{"formula": "splitting of a free GaF2 molecule into neutral GaF and F fragments", "xc": "r²SCAN-D4//ωB97X-D3(BJ)", "remark": "not checked against measurements", "bond dissociation energy at 0 K [eV]": 3.09}
{"formula": "Si(111), H-capped at every top Si atom, with Cl in place of 7.8 H per nm²", "case": "in-plane supercell area: 1.15 nm2", "xc": "r²SCAN+rVV10", "remark": "this method missed its lab check on level shifts", "valence band maximum of the slab relative to vacuum [eV]": -5.92, "absolute conduction band edge energy of the slab (vacuum scale) [eV]": -4.73}
{"formula": "polar orthorhombic Hf0.5Zr0.5O2 (space group 29) with a cation-site Ti fraction of 6.25%", "case": "zero pressure, one Hf15Zr15Ti2O64 SQS", "xc": "r²SCAN", "remark": "not checked against measurements", "lattice parameter a [Å]": 5.265, "b-axis length [Å]": 5.031, "c-axis lattice parameter [Å]": 5.066}
{"formula": "perovskite SrTiO3 with 1 Ti replaced by Zr in a supercell of 4 formula units", "case": "P1 film in (111) orientation, strained +2% along both in-plane directions", "xc": "r²SCAN+rVV10", "remark": "not checked against measurements; for one orientation of the dopants", "elastic strain energy relative to the stress-free state [meV per formula unit]": 45.8, "⟨σ_∥⟩ (tension positive) [GPa]": 5.7}
{"formula": "splitting of cyclo[CH(SiH3)CHCHCHCH]* into cyclopentadienyl* and SiH3* on C54-type TiSi2(111) with Si termination", "xc": "harmonic transition-state theory on RPBE//rev-vdW-DF2", "remark": "the reactant is unbound in this method, so this means little", "200 °C forward rate constant, log10(k/s⁻¹)": 6.7, "300 °C forward rate constant, log10(k/s⁻¹)": 7.6, "400 °C forward rate constant, log10(k/s⁻¹)": 8.3}
{"formula": "the gas-phase ion-pair formation e⁻ + SeMe(NHMe) → SeMe⁻ + NHMe⁺ (rearranged) + e⁻", "xc": "r²SCAN-D4//ωB97X-D3(BJ)", "remark": "not checked against measurements", "thermochemical threshold at 0 K [eV]": 6.56}
{"formula": "reaction of HF(aq) with the low-k SiOCH model cluster Si(OH)F2-CH3 that cleaves the Si–C bond", "case": "plus 3 explicit H2O, etchant conc. 1 M, proceeding associatively on a path other than the lowest found", "xc": "DLPNO-CCSD(T)/CBS//B3LYP-D4 plus ωB97M-V/SMD solvation", "remark": "this method missed its lab check", "largest free energy barrier at 25 °C measured from the reactants or any preceding minimum [kJ/mol]": 157.0}
{"formula": "the reaction Ni(CH2CHCH2)(Cp)* → Ni(cyclo[CCHCHCHCH])(CH2CHCH2)* + H* on Ni-terminated δ-Ni2Si(100) (axes b < a < c)", "xc": "rev-vdW-DF2", "remark": "this method missed its lab check; close to its periodic image, so may depend on the cell's size; the barrier may be too low, as DFT didn't follow the whole path", "reaction barrier measured from the adsorbed reactant [eV]": 1.43, "saddle-point energy with respect to the gaseous reactant [eV]": -1.83}
{"formula": "near-interface Si dangling bond with three Si back-bonds at HfO2/Si(001)", "case": "0.6 Å into the Si from interface 1, the upper (001) face of Si against HfO2, total charge 0, reaction: Si• + H2 → Si-H + H", "xc": "RPBE + transition-state theory with a kT/h prefactor", "remark": "one path at one site in one model; the released atom ends up bonded, not free; the same calculation in HSE06 missed its lab check", "log10 of the forward rate constant (s⁻¹) from the ZPE-corrected barrier at 125 °C": 1.9, "log10 of the forward rate constant (s⁻¹) from the ZPE-corrected barrier at 400 °C": 6.6, "log10(k_rev/s⁻¹) with zero-point energy correction at 125 °C": 5.1, "log10(k_rev/s⁻¹) with zero-point energy correction at 400 °C": 8.5}
{"formula": "the intermediate in the aqueous oxidation of the Si-H bond of Si(GeH3)3-H (a cluster model of SiGe) by H2O2", "case": "3 further explicit waters, etchant at 1 mol/L, multistep oxidation; at this point: adduct", "xc": "B3LYP-D4/C-PCM", "Si–H distance to the leaving group [Å]": 1.495, "Si–O distance to the incoming group [Å]": 1.961, "angle between the newly formed bond and the leaving-group bond [deg]": 86}
{"formula": "Cu (111), bare", "case": "reaction HfCp(NMe2)3 → Hf(C5H5)(NMe2)2* + NMe2* (HfCp(NMe2)3 = (cyclopentadienyl)tris(dimethylamido)hafnium) at a full inhibitor layer of 3-hexyne (bound by hexyne → C6H9* + ½ H2; 2.7 per nm²), less one molecule per cell,, in-plane cell area 1.48 nm², pressure of the gas 10 Pa", "xc": "transition-state theory on r²SCAN+rVV10", "remark": "not checked against measurements; an unconfirmed saddle; the inhibitors move aside, over an unknown barrier; with estimated vibrations", "log10 of the prefactor of the reaction from the adsorbed state in s⁻¹ at 250 °C": 9.8, "log10[k(250 °C)/s⁻¹] for the adsorbed precursor state reacting": -6.8}
{"formula": "Rh(acac)(cod) adsorbed on Rh(111) precovered with 5.7 NH per nm²", "case": "1.57 nm² cell, acac: acetylacetonate, cod: 1,5-cyclooctadiene", "xc": "RPBE//rev-vdW-DF2", "remark": "the same calculation in rev-vdW-DF2 missed its lab check on clean surfaces", "adsorbate binding energy (negative = attractive) [eV]": 0.49}